Simulation summary

formula, symmetry, case, method, remark, result
TaTiSb, #139, "neutral tantalum on the titanium site, 30-atom host supercell, chemical potentials taken from the elemental phases", PET-MAD-S 1.6 (machine-learned potential), -, ΔEf 1.27 eV
Pd₆Rh₂Mn, #12, -, GGA-PBEsol, not the ground state, formation enthalpy -0.02 eV atom⁻¹
Ti5Fe4Ga, P4/mmm, -, SevenNet-0 (machine-learned potential), -, C44 3.29 GPa; VRH Poisson's ratio 0.453; polycrystalline longitudinal sound velocity 4.811 km/s; transverse elastic wave velocity in the polycrystal 1.405 km/s; elastic Debye temperature θD 199.7 K
MgLiCsS₂ (100), #119, 4.2 Å thin film, HSEsol, -, calculated band gap 3.84 eV
In4Al2P5Sb, P1, "neutral Al-on-In antisite (site 4 of 4), 48-atom cell, from the pure elements", r²SCAN, -, ΔEf -0.61 eV
W₂NiCoP₄ (112̄0), #164, 8.2 Å thin film, HSE, doubtful: it includes the strain energy of another functional's geometry, surface formation energy 2.51 J m-2
WTa₂CN₂, #1, "sulfur at the nitrogen position (site 2 of 2), sublattice concentration 1/12", LDA, -, electronic density of states near the Fermi level (within about 0.4 eV) 0.213 states/eV per atom
HfBa₂OS₃ (010), #71, 7.5 Å thin film, r²SCAN, -, surface formation energy 0.77 J m-2